Computed values

Formula	Space group	Theory	Magnetic moment per atom [μ_B/atom]
TaMnCo2	Fm-3m	HSE06	1.5